formula  system  method  remark  result
Cu2O(100) with 5.6 bridging OH per nm² (a model of copper's native oxide)  reaction Ru(C6H6)(chd) → C12H13Ru* + H* (by C-H scission, and then H2O leaves to the gas, taking the surface's OH with it; Ru(C6H6)(chd) = (benzene)(1,3-cyclohexadiene)ruthenium), 1.43 nm² cell, gas at 10 Pa  transition-state theory on optB88-vdW//r2SCAN+rVV10  r2SCAN+rVV10 missed its lab check on sticking probabilities; a lower path may exist; an upper limit  log10 of net reaction events per site per second at 150 °C, disregarding competing reactions -6.9; log10 of net reaction events per site per second at 250 °C, disregarding competing reactions -5.7; log10 of net reaction events per site per second at 350 °C, disregarding competing reactions -4.8; log10 of net reaction events per site per second at 450 °C, disregarding competing reactions -4.2
amorphous Si3N4 with 4.3 NH2 and 4.3 NH per 100 Å² of surface  reaction Ru(tmm)(CO)3 → Ru(tmm)(CO)2* + CO (Ru(tmm)(CO)3 = tricarbonyl(trimethylenemethane)ruthenium) at a full inhibitor layer of CF3COOH (bound by CF3COOH + NH2* → C2O2F3* + NH3; 3.4 per nm²), less one molecule per cell,, 1.16 nm² cell, gas at 10 Pa  transition-state theory on rev-vdW-DF2//r2SCAN+rVV10  not checked against measurements; an unconfirmed saddle; its edge-sharing tetrahedra may be unusually reactive; one patch of a glass that a learned potential made; the slab has a lower form; with estimated vibrations  log10 of net reaction events per site per second at 150 °C, disregarding competing reactions -16.5; log10 of net reaction events per site per second at 250 °C, disregarding competing reactions -13.4; log10 of net reaction events per site per second at 350 °C, disregarding competing reactions -11.3
clean Ru(0001)  reaction Hf(NMe2)4 → Hf(NMe2)3* + NMe2* (Hf(NMe2)4 = tetrakis(dimethylamido)hafnium) at a full inhibitor layer of butanoic acid (bound by nPrCOOH → C4H7O2* + ½ H2; 6.3 per nm²), 1.57 nm² cell, gas at 10 Pa  transition-state theory on optB88-vdW//r2SCAN+rVV10  not checked against measurements; a structure isn't fully relaxed; a surface atom is drawn up, over an unknown barrier; from a constrained structure, not a true saddle; the final products' energy is unknown; the inhibitors move aside, over an unknown barrier; with estimated vibrations  log10 of net reaction events per site per second at 150 °C, disregarding competing reactions -80.7; log10 of net reaction events per site per second at 250 °C, disregarding competing reactions -66.6; log10 of net reaction events per site per second at 350 °C, disregarding competing reactions -56.9
amorphous SiO2 with 4.1 OH per 100 Å² of surface  reaction O-H* + Ru(tmm)(CO)3 → O-Ru(CO)3(tmm·H)* (Ru(tmm)(CO)3 = tricarbonyl(trimethylenemethane)ruthenium) at a full inhibitor layer of (dimethylamino)trimethylsilane (bound by SiMe3(NMe2) + H* → SiC3H9* + C2H7N; 2.8 per nm²), less one molecule per cell,, 1.45 nm² cell, gas at 10 Pa  transition-state theory on optB88-vdW//r2SCAN+rVV10  not checked against measurements; one patch of a glass that a learned potential made; the product can fall back, so it assumes a further step that takes 1 s; the slab has a lower form; with estimated vibrations  log10 of net reaction events per site per second at 150 °C, disregarding competing reactions -11.5; log10 of net reaction events per site per second at 250 °C, disregarding competing reactions -11.7; log10 of net reaction events per site per second at 350 °C, disregarding competing reactions -12.1